Relaxed structures from a DFT study of interstitial O near the interface of Si4O5N2 on Si(001)

They can include metastable forms and reference structures, such as a clean host or a free molecule. Learned potentials proposed many of the starting structures, and made any amorphous part.

A periodic cell (H6N22O55Si154), relaxed in r2SCAN:
237
Lattice="11.5491 0 0 0 11.5491 0 -0.5436 -0.5228 28.8671" pbc="T T T"
O 10.919 7.283 0.171
O 0.402 11.345 0.297
O 3.308 11.32 0.326
Si 10.308 11.408 0.502
Si 9.299 3.83 0.567
O 5.147 6.016 0.593
Si 4.95 11.246 0.625
Si 2.194 3.552 0.664
Si 4.574 7.529 0.656
Si 5.192 3.273 0.832
Si 9.476 7.441 1.013
Si 2.275 7.582 1.016
Si 1.851 11.346 1.12
Si 9.57 1.78 1.809
O 5.561 8.064 1.839
Si 5.476 5.228 2.036
Si 1.798 5.522 2.025
Si 9.563 9.574 1.963
Si 5.492 1.447 2.137
Si 1.843 1.819 2.237
Si 9.389 5.505 2.226
Si 5.543 9.657 2.283
Si 1.825 9.419 2.378
Si 7.595 1.712 3.256
Si 11.36 1.853 3.412
Si 7.399 5.598 3.41
Si 11.411 5.554 3.428
Si 7.626 9.648 3.386
Si 3.657 5.556 3.505
Si 11.349 9.452 3.516
Si 3.705 1.717 3.631
Si 3.698 9.563 3.736
Si 7.513 3.642 4.722
Si 7.512 7.605 4.696
Si 7.596 -0.07 4.814
Si 11.367 7.495 4.811
Si 11.374 11.445 4.784
Si 3.712 3.682 4.911
Si 11.391 3.698 4.857
Si 3.71 7.511 4.87
Si 3.653 11.443 5.052
Si 9.419 7.531 6.132
Si 9.489 -0.107 6.191
Si 1.759 3.681 6.232
Si 5.665 3.666 6.199
Si 9.427 3.698 6.156
Si 1.748 7.533 6.184
Si 5.656 7.555 6.173
Si 5.673 11.425 6.216
Si 1.679 -0.114 6.254
Si 5.677 5.619 7.528
Si 9.436 5.627 7.532
Si 1.724 9.474 7.533
Si 5.637 9.48 7.542
Si 9.459 9.477 7.506
Si 1.74 1.783 7.611
Si 5.646 1.769 7.584
Si 9.47 1.794 7.567
Si 1.762 5.626 7.572
Si 3.703 1.763 8.91
Si 7.553 1.765 8.939
Si 3.734 5.623 8.884
Si 7.552 5.633 8.937
Si 11.369 5.631 8.919
Si 3.672 9.498 8.859
Si 7.554 9.492 8.905
Si 11.373 9.486 8.9
Si -0.169 1.785 8.956
Si 3.711 7.579 10.213
Si -0.155 -0.156 10.305
Si 3.693 -0.157 10.265
Si 7.544 -0.154 10.312
Si -0.162 3.701 10.295
Si 3.708 3.687 10.253
Si 7.538 3.691 10.268
Si -0.154 7.586 10.265
Si 7.557 7.584 10.271
Si 1.793 3.669 11.627
Si 5.618 3.702 11.626
Si 9.445 3.659 11.618
Si 1.805 7.522 11.592
Si 9.481 7.615 11.628
Si 5.612 7.668 11.602
Si 1.798 -0.162 11.659
Si 5.59 -0.147 11.659
Si 9.474 -0.145 11.676
Si 9.487 5.627 12.849
Si 5.552 5.711 12.851
Si 1.776 1.765 13.041
Si 5.586 1.777 13.013
Si 1.765 5.592 12.965
Si 1.914 9.424 12.97
Si 9.449 1.772 13.05
Si 5.664 9.537 13.106
Si 9.488 9.509 13.072
Si 7.525 5.803 14.056
Si -0.018 9.363 14.245
Si -0.213 5.457 14.262
Si 3.705 5.685 14.311
Si -0.165 1.727 14.409
Si 3.699 1.83 14.431
Si 7.492 1.762 14.399
Si 3.755 9.462 14.509
Si 7.589 9.659 14.533
Si 7.332 3.893 15.309
Si -0.122 7.398 15.527
Si 7.523 7.583 15.603
Si 0.061 11.241 15.601
Si 3.778 -0.092 15.796
Si -0.268 3.621 15.839
Si 3.619 3.82 15.752
Si 3.737 7.488 15.875
Si 7.564 0.031 16.085
O 10.43 10.823 16.665
Si 9.066 3.911 16.774
Si 5.619 4.464 16.823
Si 9.477 7.166 16.799
Si 1.68 6.89 16.923
Si 1.818 0.21 16.999
H 1.8 1.708 17.012
Si 5.775 6.817 16.964
Si 1.699 4.384 17.058
Si 5.554 -0.021 17.337
N 9.293 5.494 17.411
Si 9.393 -0.07 17.706
O 8.297 2.826 17.823
O 1.338 7.833 18.232
O 5.345 10.142 18.259
N 5.614 1.374 18.442
O 6.025 3.977 18.38
O 1.962 3.728 18.549
O 6.258 6.991 18.528
N 9.696 7.712 18.459
O 10.16 1.089 18.595
Si 6.886 2.619 18.634
O 9.061 10.324 18.77
Si 9.667 6.06 18.96
Si 1.798 -0.04 19.348
O 11.106 5.501 19.457
N 3.513 -0.081 19.632
O 3.363 8.693 19.557
Si 9.244 8.932 19.555
Si 4.38 9.961 19.581
Si 1.758 8.389 19.684
Si 4.498 1.345 19.805
N 0.996 1.502 19.932
Si 7.057 6.985 19.945
Si 1.881 3.055 20.025
N 1.117 10.005 20.033
Si 10.824 1.329 20.077
O 7.395 2.27 20.122
N 8.456 5.897 20.133
N 7.694 8.573 20.187
N 3.436 2.544 20.582
O 1.318 7.129 20.696
Si 0.412 5.724 20.822
O 10.308 9.038 20.833
O 7.479 -0.34 20.918
O 10.112 2.518 20.925
H 6.046 6.635 20.944
O 5.316 9.705 20.876
O 10.585 0.016 20.983
O 1.282 4.311 20.966
Si 6.913 9.715 21.174
Si -0.139 10.197 21.206
Si 7.003 1.171 21.276
N 5.32 1.186 21.358
Si 8.987 5.64 21.745
N 10.72 5.866 22.04
H 2.839 0.553 22.101
Si 3.83 1.632 22.087
Si 9.214 2.677 22.291
O 8.583 4.161 22.257
O 7.954 1.662 22.489
O 8.076 6.702 22.564
O 7.213 9.275 22.716
O 0.552 10.347 22.677
O 5.618 7.358 23.395
Si 7.195 7.788 23.361
O 10.147 2.45 23.581
O 3.916 2.054 23.663
H 1.231 4.712 23.741
Si 10.941 6.152 23.729
O 10.785 7.737 24.08
Si 1.003 10.878 24.168
N 0.845 5.452 24.313
O 3.213 8.076 24.35
O 2.51 -0.08 24.384
H 7.061 4.361 24.361
O 9.631 5.524 24.474
O 0.043 0.546 24.611
Si 4.687 7.489 24.711
Si 3.571 1.034 24.927
Si 10.48 1.661 24.947
N 7.82 7.724 24.952
N 0.866 9.477 25.138
N 7.095 4.938 25.189
Si 8.372 6.067 25.343
O 4.915 0.273 25.42
O 4.577 6.014 25.416
Si 10.894 8.746 25.351
O 9.777 9.907 25.434
O 9.205 0.916 25.614
Si 2.183 8.492 25.554
N 5.366 8.611 25.828
O 11.017 2.77 25.981
Si 1.339 5.536 25.968
N 7.265 10.543 26.033
Si 7.047 8.821 26.053
O 3.021 1.934 26.154
Si 5.721 5.133 26.191
O 1.797 7.065 26.224
Si 8.893 11.008 26.248
O 2.464 4.453 26.397
Si 5.927 -0.085 26.655
O 10.869 7.905 26.727
O 2.945 9.371 26.665
N 5.088 3.658 26.806
Si 3.393 3.276 27.024
N -0.003 5.244 27.013
N 8.863 6.141 26.966
Si 4.443 9.098 27.177
O 6.491 1.29 27.307
Si -0.397 3.603 27.351
O 6.289 6.023 27.438
Si 10.454 6.5 27.435
O 7.44 8.374 27.572
O 9.225 10.998 27.84
Si 6.073 2.741 27.937
N 5.092 10.536 27.88
Si 7.62 6.788 27.967
O 0.716 2.824 28.215
O 4.371 7.886 28.226
O 9.876 3.575 28.307
O 7.422 3.439 28.492
H 1.212 7.304 28.528
N 3.185 2.98 28.74

A periodic cell (H6N22O55Si154), relaxed in r2SCAN:
237
Lattice="11.5491 0 0 0 11.5491 0 -0.5436 -0.5228 28.8671" pbc="T T T"
O 10.893 7.303 0.179
O 3.291 11.332 0.315
O 0.379 11.355 0.289
Si 10.284 11.423 0.489
Si 2.186 3.553 0.633
Si 9.28 3.852 0.594
O 5.136 6.025 0.592
Si 4.933 11.253 0.62
Si 4.556 7.535 0.654
Si 5.199 3.286 0.823
Si 9.444 7.452 1.011
Si 2.254 7.592 1.007
Si 1.83 11.355 1.107
Si 9.542 1.79 1.81
O 5.531 8.073 1.844
Si 5.453 5.239 2.038
Si 1.768 5.524 2.002
Si 9.529 9.59 1.953
Si 5.472 1.458 2.13
Si 1.817 1.831 2.217
Si 9.341 5.527 2.244
Si 5.512 9.668 2.283
Si 1.798 9.429 2.367
Si 7.566 1.726 3.26
Si 11.336 1.865 3.403
Si 7.358 5.618 3.427
Si 11.382 5.564 3.417
Si 7.595 9.665 3.383
Si 3.62 5.564 3.492
Si 11.319 9.465 3.502
Si 3.677 1.731 3.616
Si 3.664 9.577 3.73
Si 7.474 3.656 4.729
Si 7.473 7.627 4.7
Si 7.562 -0.057 4.815
Si 11.358 3.71 4.849
Si 11.335 7.508 4.798
Si 11.344 11.456 4.775
Si 3.675 3.691 4.902
Si 3.672 7.522 4.857
Si 3.619 -0.09 5.042
Si 9.387 7.545 6.122
Si 1.647 -0.103 6.246
Si 5.634 -0.11 6.213
Si 9.458 -0.095 6.186
Si 1.725 3.691 6.226
Si 5.619 3.679 6.202
Si 9.395 3.709 6.151
Si 1.713 7.545 6.173
Si 5.612 7.573 6.168
Si 5.623 5.641 7.525
Si 9.4 5.642 7.52
Si 1.689 9.485 7.525
Si 5.592 9.494 7.539
Si 9.425 9.489 7.5
Si 1.704 1.792 7.606
Si 5.603 1.779 7.585
Si 9.434 1.805 7.563
Si 1.725 5.64 7.561
Si 3.66 1.768 8.915
Si 7.514 1.777 8.935
Si 3.68 5.649 8.894
Si 7.507 5.649 8.914
Si 11.334 5.647 8.906
Si 3.628 9.509 8.861
Si 7.515 9.502 8.894
Si 11.338 9.497 8.893
Si 11.344 1.795 8.951
Si 3.67 3.7 10.245
Si 7.495 3.716 10.249
Si 3.645 7.606 10.238
Si 3.643 -0.155 10.274
Si -0.194 -0.148 10.3
Si 7.502 -0.148 10.305
Si -0.195 3.718 10.279
Si -0.192 7.597 10.258
Si 7.508 7.588 10.255
Si 1.756 3.691 11.615
Si 5.583 3.715 11.615
Si 9.406 3.687 11.587
Si 1.733 7.57 11.637
Si 9.436 7.612 11.601
Si 5.568 7.665 11.594
Si 1.747 -0.156 11.672
Si 5.548 -0.15 11.656
Si 9.433 -0.142 11.666
Si 9.467 5.639 12.843
Si 5.515 5.715 12.857
Si 1.733 1.786 13.022
Si 5.558 1.785 12.992
Si 9.393 1.802 13
Si 1.741 5.609 12.962
Si 9.421 9.492 13.043
Si 1.793 9.471 13.058
Si 5.608 9.521 13.095
Si 7.501 5.787 14.044
Si -0.232 1.786 14.347
Si -0.223 5.48 14.259
Si 3.669 5.7 14.328
Si -0.177 9.417 14.35
Si 7.465 1.736 14.375
Si 3.669 1.857 14.398
Si 3.707 9.454 14.506
Si 7.547 9.621 14.508
Si 7.317 3.869 15.286
Si -0.256 -0.174 15.638
Si -0.125 7.398 15.559
Si 7.521 7.55 15.601
Si 3.783 -0.077 15.736
Si -0.277 3.636 15.82
Si 3.593 3.826 15.757
Si 3.708 7.494 15.91
Si 7.631 -0.019 16.052
Si 1.717 0.247 16.718
Si 9.059 3.855 16.747
Si 5.613 4.444 16.805
Si 9.482 7.076 16.786
H 1.722 1.702 17.042
Si 5.77 6.8 16.958
Si 1.661 6.907 17.009
Si 1.683 4.37 17.095
Si 5.583 -0.049 17.3
N 9.296 5.417 17.423
Si 9.727 -0.046 17.454
O 8.299 2.746 17.773
O 1.428 10.976 18.108
O 5.348 10.095 18.181
O 6.035 3.935 18.346
N 5.653 1.319 18.438
N 9.789 7.614 18.423
O 1.344 7.814 18.351
O 9.541 10.214 18.432
O 10.276 1.117 18.508
O 6.29 6.957 18.514
Si 6.9 2.583 18.608
O 1.937 3.659 18.568
Si 9.719 5.99 18.96
Si 9.413 8.928 19.415
O 11.146 5.419 19.484
Si 4.442 9.901 19.541
Si 1.858 -0.181 19.621
N 3.575 -0.141 19.63
O 3.441 8.621 19.576
Si 4.549 1.285 19.805
Si 1.842 8.312 19.812
Si 7.156 7.055 19.884
Si 10.888 1.266 20.023
N 1.075 1.409 20
Si 1.924 2.979 20.049
N 7.817 8.662 19.987
O 7.41 2.305 20.111
N 8.497 5.91 20.134
N 1.29 9.88 20.396
N 3.496 2.49 20.58
O 7.578 -0.318 20.8
O 10.605 -0.083 20.85
O 1.416 7.002 20.762
O 10.365 8.978 20.785
O 5.437 9.683 20.796
O 10.169 2.442 20.89
Si 0.456 5.639 20.853
H 6.167 6.847 20.941
O 1.309 4.216 21.003
Si 7.038 9.726 21.058
Si 7.066 1.166 21.237
Si -0.14 10.137 21.298
N 5.387 1.136 21.358
Si 9.019 5.618 21.741
H 2.93 0.488 22.105
Si 3.9 1.59 22.086
N 10.752 5.841 22.051
O 8.654 4.117 22.222
Si 9.284 2.633 22.26
O 8.021 1.623 22.458
O 8.09 6.652 22.576
O 7.339 9.242 22.589
O 0.33 10.453 22.825
Si 7.229 7.796 23.318
O 5.635 7.43 23.368
O 10.217 2.397 23.553
O 3.948 2.039 23.653
Si 10.961 6.152 23.736
H 1.248 4.706 23.773
O 10.81 7.741 24.083
H 7.074 4.372 24.34
N 0.86 5.454 24.333
O 3.215 8.094 24.346
Si 0.959 10.926 24.266
O 2.487 -0.058 24.377
O 9.647 5.529 24.476
Si 4.697 7.511 24.687
O 0.08 0.606 24.83
Si 3.567 1.038 24.923
N 7.832 7.741 24.923
Si 10.454 1.691 24.987
N 7.105 4.947 25.171
N 0.868 9.489 25.178
Si 8.38 6.078 25.328
O 4.895 0.259 25.425
O 4.593 6.022 25.366
Si 10.893 8.755 25.356
O 9.778 9.921 25.424
O 9.155 0.927 25.581
Si 2.193 8.508 25.561
N 5.371 8.611 25.824
O 10.862 2.857 26.012
Si 1.346 5.556 25.986
Si 7.052 8.824 26.033
N 7.256 10.546 26.017
O 3.021 1.958 26.135
Si 5.725 5.142 26.163
O 1.806 7.084 26.233
Si 8.88 11.019 26.231
O 2.477 4.479 26.409
Si 5.92 -0.086 26.653
O 10.854 7.923 26.735
O 2.963 9.388 26.664
N 5.094 3.67 26.791
Si 3.4 3.29 27.017
N 0.006 5.277 27.037
N 8.86 6.147 26.956
Si 4.455 9.098 27.178
O 6.477 1.294 27.296
Si -0.415 3.647 27.383
O 6.281 6.033 27.414
Si 10.445 6.52 27.443
O 7.448 8.379 27.552
O 9.21 11.025 27.824
Si 6.083 2.753 27.921
N 5.098 10.535 27.886
Si 7.612 6.793 27.952
O 0.733 2.825 28.16
O 4.37 7.884 28.223
O 7.457 3.434 28.439
O 9.934 3.659 28.434
H 1.193 7.326 28.522
N 3.191 2.984 28.73

A periodic cell (H6N22O55Si154, charge -2), relaxed in r2SCAN:
237
Lattice="11.5491 0 0 0 11.5491 0 -0.5436 -0.5228 28.8671" pbc="T T T"
O 10.892 7.29 0.166
O 0.395 11.332 0.239
O 3.292 11.315 0.279
Si 10.302 11.41 0.482
Si 2.191 3.541 0.632
Si 9.278 3.831 0.584
O 5.138 6.009 0.57
Si 4.555 7.517 0.634
Si 4.931 11.242 0.615
Si 5.199 3.271 0.819
Si 9.445 7.443 1.012
Si 2.258 7.574 1
Si 1.835 11.339 1.084
Si 9.545 1.769 1.792
O 5.549 8.069 1.798
Si 9.534 9.584 1.943
Si 5.457 5.224 2.025
Si 1.768 5.507 1.993
Si 5.476 1.44 2.114
Si 1.817 1.814 2.198
Si 9.342 5.507 2.228
Si 5.522 9.655 2.266
Si 1.804 9.418 2.353
Si 7.57 1.715 3.235
Si 11.339 1.845 3.384
Si 7.359 5.605 3.412
Si 11.38 5.553 3.403
Si 7.602 9.65 3.369
Si 3.624 5.549 3.478
Si 11.325 9.451 3.492
Si 3.678 1.719 3.596
Si 3.674 9.56 3.712
Si 7.466 3.641 4.718
Si 7.482 7.611 4.695
Si 7.57 -0.068 4.799
Si 11.356 3.694 4.833
Si 11.335 7.493 4.794
Si 11.351 11.44 4.769
Si 3.673 3.676 4.889
Si 3.673 7.507 4.85
Si 3.629 11.444 5.025
Si 9.391 3.694 6.136
Si 9.392 7.53 6.12
Si 1.722 3.679 6.212
Si 5.616 3.673 6.194
Si 1.715 7.533 6.167
Si 5.617 7.559 6.159
Si 1.657 11.427 6.235
Si 5.642 11.426 6.2
Si 9.462 11.436 6.176
Si 9.434 1.791 7.545
Si 1.723 5.624 7.547
Si 5.616 5.627 7.513
Si 9.406 5.625 7.506
Si 1.695 9.468 7.518
Si 5.596 9.483 7.526
Si 9.426 9.474 7.487
Si 1.707 1.779 7.588
Si 5.603 1.768 7.57
Si 3.66 1.755 8.903
Si 7.516 1.764 8.92
Si 11.344 1.78 8.934
Si 3.677 5.639 8.889
Si 7.508 5.636 8.899
Si 11.336 5.631 8.896
Si 3.634 9.492 8.858
Si 7.518 9.491 8.885
Si 11.339 9.485 8.884
Si 3.67 3.688 10.236
Si 7.496 3.701 10.236
Si -0.192 7.583 10.249
Si 3.644 7.59 10.241
Si 7.508 7.575 10.245
Si 3.643 -0.167 10.268
Si 7.5 -0.161 10.296
Si 11.352 -0.158 10.292
Si -0.188 3.702 10.27
Si 5.548 -0.162 11.644
Si 1.759 3.675 11.605
Si 5.584 3.703 11.599
Si 9.409 3.673 11.573
Si 1.732 7.559 11.624
Si 9.435 7.603 11.586
Si 5.571 7.651 11.584
Si 1.744 -0.166 11.659
Si 9.432 -0.152 11.656
Si 9.469 5.628 12.828
Si 5.517 5.699 12.844
Si 1.742 5.598 12.948
Si 1.736 1.772 13.016
Si 5.554 1.773 12.976
Si 9.391 1.79 12.994
Si 1.79 9.46 13.041
Si 9.416 9.48 13.033
Si 5.606 9.511 13.086
Si 7.502 5.77 14.037
Si -0.232 1.776 14.343
Si -0.222 5.472 14.25
Si 3.67 5.689 14.32
Si -0.178 9.407 14.339
Si 7.46 1.727 14.369
Si 3.673 1.846 14.393
Si 3.699 9.444 14.498
Si 7.544 9.606 14.505
Si 7.311 3.856 15.285
Si -0.259 -0.186 15.629
Si -0.127 7.39 15.55
Si 7.514 7.533 15.594
Si 3.78 -0.087 15.729
Si 3.591 3.814 15.749
Si -0.276 3.63 15.809
Si 3.703 7.484 15.9
Si 7.631 -0.034 16.039
Si 1.712 0.239 16.71
Si 9.06 3.844 16.735
Si 5.609 4.435 16.799
Si 9.477 7.068 16.768
Si 5.763 6.782 16.946
Si 1.658 6.893 16.994
H 1.703 1.685 17.07
Si 1.679 4.368 17.076
Si 5.585 -0.063 17.282
Si 9.722 -0.057 17.434
N 9.291 5.407 17.418
O 8.304 2.744 17.783
O 1.433 10.955 18.103
O 5.354 10.087 18.187
O 6.029 3.921 18.349
O 1.341 7.801 18.347
N 5.655 1.303 18.436
N 9.786 7.604 18.417
O 9.544 10.212 18.438
O 10.271 1.103 18.505
O 6.283 6.95 18.511
Si 6.9 2.574 18.599
O 1.931 3.655 18.562
Si 9.717 5.98 18.945
Si 9.413 8.919 19.402
O 11.14 5.408 19.482
Si 4.442 9.891 19.536
Si 1.857 -0.194 19.61
N 3.574 -0.152 19.633
O 3.44 8.611 19.582
Si 4.55 1.273 19.793
Si 1.839 8.301 19.8
Si 7.156 7.046 19.869
Si 10.886 1.253 20.011
N 1.074 1.397 19.995
Si 1.922 2.97 20.033
N 7.817 8.653 19.982
O 7.405 2.296 20.108
N 8.497 5.9 20.127
N 1.288 9.868 20.392
N 3.493 2.48 20.57
O 7.576 -0.328 20.801
Si 0.456 5.628 20.843
O 1.415 6.991 20.76
O 10.361 8.968 20.781
O 5.434 9.672 20.798
O 10.605 -0.09 20.852
O 10.169 2.43 20.884
H 6.176 6.838 20.937
O 1.309 4.205 21
Si 7.036 9.714 21.049
Si 7.061 1.157 21.229
Si -0.142 10.126 21.287
N 5.383 1.125 21.354
Si 9.02 5.607 21.728
N 10.752 5.829 22.043
H 2.923 0.479 22.097
Si 3.894 1.58 22.073
Si 9.282 2.621 22.25
O 8.654 4.107 22.214
O 8.017 1.614 22.452
O 8.093 6.639 22.57
O 7.339 9.229 22.582
O 0.33 10.438 22.816
Si 7.229 7.782 23.308
O 5.635 7.415 23.355
O 10.213 2.384 23.544
O 3.942 2.029 23.64
Si 10.96 6.139 23.726
H 1.249 4.697 23.759
O 10.809 7.729 24.07
H 7.08 4.358 24.329
N 0.86 5.443 24.321
O 3.215 8.075 24.329
Si 0.96 10.912 24.255
O 2.488 -0.071 24.365
O 9.647 5.517 24.468
Si 4.699 7.497 24.676
O 0.082 0.594 24.814
Si 3.568 1.027 24.912
N 7.832 7.729 24.911
Si 10.456 1.68 24.978
N 7.106 4.936 25.157
N 0.868 9.474 25.164
Si 8.38 6.068 25.321
Si 10.893 8.742 25.345
O 4.896 0.246 25.406
O 4.596 6.008 25.351
O 9.78 9.911 25.408
Si 2.195 8.494 25.546
O 9.159 0.913 25.57
N 5.371 8.601 25.806
O 10.876 2.845 25.995
Si 1.346 5.542 25.977
Si 7.05 8.813 26.022
N 7.257 10.534 26
O 3.02 1.948 26.119
Si 5.727 5.127 26.155
O 1.807 7.071 26.216
Si 8.881 11.005 26.226
O 2.48 4.466 26.388
Si 5.919 -0.1 26.642
O 2.966 9.383 26.636
O 10.855 7.909 26.721
N 5.095 3.656 26.775
N 8.861 6.139 26.944
Si 3.401 3.277 27.011
N 0.004 5.265 27.02
Si 4.454 9.085 27.166
O 6.477 1.283 27.271
Si -0.412 3.633 27.375
O 6.286 6.026 27.396
Si 10.445 6.507 27.436
O 7.447 8.368 27.537
O 9.215 11.006 27.81
Si 6.081 2.737 27.917
N 5.099 10.519 27.869
Si 7.615 6.783 27.95
O 0.744 2.822 28.143
O 4.355 7.855 28.185
O 7.461 3.42 28.411
O 9.925 3.637 28.404
H 1.195 7.313 28.515
N 3.194 2.971 28.714

A periodic cell (H6N22O55Si154, charge -2), relaxed in r2SCAN:
237
Lattice="11.5491 0 0 0 11.5491 0 -0.5436 -0.5228 28.8671" pbc="T T T"
O 10.909 7.286 0.158
O 0.401 11.323 0.245
O 3.297 11.304 0.285
Si 10.308 11.409 0.482
Si 2.196 3.545 0.649
Si 9.294 3.825 0.565
O 5.146 6.006 0.572
Si 4.563 7.515 0.633
Si 4.937 11.239 0.619
Si 5.198 3.269 0.826
Si 9.464 7.438 1.008
Si 2.266 7.567 1.002
Si 1.84 11.332 1.089
Si 9.551 1.766 1.791
O 5.559 8.065 1.796
Si 9.541 9.575 1.945
Si 5.466 5.222 2.027
Si 1.777 5.505 2.007
Si 5.477 1.436 2.119
Si 1.821 1.805 2.203
Si 9.364 5.498 2.219
Si 5.528 9.648 2.272
Si 1.807 9.408 2.356
Si 7.574 1.705 3.238
Si 11.342 1.834 3.39
Si 11.388 5.543 3.414
Si 7.376 5.591 3.407
Si 7.607 9.635 3.375
Si 3.634 5.54 3.486
Si 11.328 9.438 3.498
Si 3.679 1.704 3.603
Si 3.676 9.544 3.717
Si 7.468 3.629 4.72
Si 7.484 7.594 4.701
Si 7.571 -0.081 4.803
Si 11.355 3.68 4.84
Si 11.335 7.482 4.804
Si 11.35 11.427 4.774
Si 3.669 3.662 4.891
Si 3.673 7.493 4.861
Si 3.626 11.428 5.029
Si 9.389 3.681 6.143
Si 9.39 7.513 6.131
Si 1.721 3.663 6.219
Si 5.611 3.654 6.191
Si 1.713 7.516 6.179
Si 5.615 7.537 6.17
Si 1.655 11.411 6.242
Si 5.638 11.409 6.204
Si 9.461 11.423 6.182
Si 5.601 5.597 7.521
Si 9.399 5.606 7.522
Si 1.689 9.453 7.528
Si 5.587 9.466 7.533
Si 9.42 9.46 7.496
Si 1.699 1.763 7.597
Si 5.592 1.753 7.572
Si 9.429 1.777 7.553
Si 1.714 5.605 7.56
Si 3.651 1.738 8.912
Si 7.503 1.745 8.918
Si 11.337 1.762 8.945
Si 3.664 5.616 8.907
Si 7.491 5.596 8.903
Si 11.331 5.606 8.917
Si 3.626 9.476 8.872
Si 7.508 9.473 8.889
Si 11.332 9.468 8.894
Si 7.465 7.541 10.226
Si 3.628 -0.182 10.281
Si 7.48 -0.173 10.296
Si 11.339 -0.174 10.304
Si -0.192 3.675 10.295
Si 3.655 3.662 10.256
Si 7.498 3.664 10.256
Si 3.622 7.57 10.254
Si 11.343 7.565 10.26
Si 9.389 7.541 11.55
Si 1.748 3.638 11.643
Si 9.409 3.608 11.609
Si 5.577 3.685 11.608
Si 1.715 7.55 11.649
Si 5.547 7.649 11.599
Si 1.728 -0.181 11.679
Si 5.533 -0.166 11.657
Si 9.408 -0.172 11.654
Si 9.451 5.586 12.825
Si 5.513 5.686 12.841
Si 5.549 1.766 12.996
Si 1.727 5.579 12.961
Si 9.301 9.425 12.957
Si 1.731 1.732 13.075
Si 9.428 1.723 13.059
Si 1.738 9.459 13.071
Si 5.547 9.52 13.112
Si 7.491 5.764 14.042
Si -0.245 5.411 14.248
Si 11.229 9.316 14.227
Si 3.671 5.687 14.312
Si 7.458 1.73 14.379
Si 3.683 1.84 14.432
Si -0.197 1.642 14.467
Si 7.496 9.62 14.51
Si 3.647 9.487 14.553
Si 7.316 3.857 15.304
Si -0.163 7.351 15.501
Si 7.496 7.542 15.584
Si 11.139 11.123 15.685
Si 3.851 -0.043 15.823
Si -0.275 3.583 15.826
Si 3.604 3.823 15.755
Si 3.705 7.488 15.883
Si 7.62 -0.008 16.05
O 0.948 10.619 16.497
Si 9.072 3.859 16.75
Si 5.618 4.449 16.818
Si 9.462 7.089 16.756
H 1.426 1.562 16.879
Si 1.653 6.892 16.917
Si 5.76 6.797 16.953
Si 1.956 0.186 17.139
Si 1.681 4.375 17.057
Si 5.638 -0.032 17.335
N 9.287 5.432 17.413
Si 9.643 -0.036 17.461
O 8.329 2.77 17.818
O 1.364 7.835 18.248
O 5.386 10.134 18.257
O 6.051 3.958 18.373
N 9.76 7.648 18.403
O 10.309 1.098 18.511
N 5.685 1.345 18.477
O 1.979 3.688 18.545
O 6.283 6.99 18.514
O 9.422 10.266 18.493
Si 6.924 2.613 18.634
Si 9.709 6.02 18.935
Si 1.913 -0.018 19.439
Si 9.383 8.945 19.415
O 11.144 5.47 19.46
O 3.426 8.683 19.574
Si 4.457 9.943 19.596
N 3.619 -0.098 19.738
Si 1.816 8.391 19.685
Si 4.586 1.333 19.84
Si 7.142 7.058 19.885
Si 10.896 1.325 20.023
N 1.075 1.507 20.013
Si 1.946 3.058 20.04
N 7.809 8.657 20.04
O 7.427 2.33 20.143
N 8.497 5.924 20.121
N 1.209 10.013 20.07
N 3.513 2.55 20.592
O 1.366 7.128 20.7
O 7.558 -0.302 20.838
Si 0.459 5.726 20.815
O 10.385 9.034 20.751
O 10.612 0.007 20.913
O 10.164 2.51 20.872
H 6.158 6.814 20.941
O 5.43 9.674 20.86
O 1.353 4.327 20.974
Si 7.035 9.736 21.096
Si -0.096 10.205 21.175
Si 7.074 1.193 21.267
N 5.399 1.198 21.407
Si 9.027 5.645 21.721
N 10.759 5.873 22.028
H 2.909 0.568 22.122
Si 3.896 1.648 22.104
O 8.649 4.153 22.224
Si 9.291 2.675 22.251
O 8.046 1.646 22.476
O 8.11 6.683 22.563
O 7.348 9.268 22.631
O 0.534 10.383 22.674
Si 7.244 7.806 23.324
O 5.653 7.423 23.36
O 10.229 2.449 23.54
O 3.95 2.078 23.679
H 1.265 4.73 23.725
Si 10.964 6.156 23.716
O 10.802 7.742 24.066
Si 1.014 10.892 24.163
H 7.09 4.363 24.332
N 0.865 5.455 24.305
O 3.234 8.078 24.322
O 2.523 -0.066 24.365
O 9.655 5.527 24.461
O 0.07 0.556 24.649
Si 4.716 7.503 24.679
Si 3.584 1.042 24.926
Si 10.495 1.672 24.932
N 7.841 7.736 24.926
N 0.884 9.478 25.115
N 7.116 4.94 25.161
Si 8.39 6.074 25.321
Si 10.909 8.752 25.337
O 4.918 0.266 25.414
O 4.609 6.015 25.355
O 9.794 9.916 25.413
Si 2.203 8.495 25.529
O 9.203 0.919 25.559
N 5.381 8.61 25.811
O 10.98 2.793 25.974
Si 1.352 5.542 25.962
Si 7.061 8.823 26.034
N 7.273 10.545 26.009
O 3.024 1.94 26.146
Si 5.737 5.13 26.16
O 1.814 7.072 26.202
Si 8.9 11.018 26.223
O 2.485 4.465 26.381
O 2.966 9.382 26.628
Si 5.932 -0.092 26.651
O 10.881 7.912 26.712
N 5.098 3.661 26.782
N 8.873 6.148 26.942
Si 3.404 3.282 27.02
N 0.006 5.255 27
Si 4.453 9.091 27.165
O 6.492 1.288 27.287
Si -0.393 3.614 27.35
O 6.298 6.03 27.4
Si 10.461 6.508 27.426
O 7.454 8.374 27.549
O 9.23 11.021 27.809
Si 6.08 2.741 27.926
N 5.102 10.524 27.87
Si 7.628 6.787 27.952
O 0.745 2.829 28.167
O 4.354 7.86 28.186
O 9.902 3.592 28.331
O 7.447 3.437 28.437
H 1.209 7.294 28.512
N 3.195 2.981 28.724
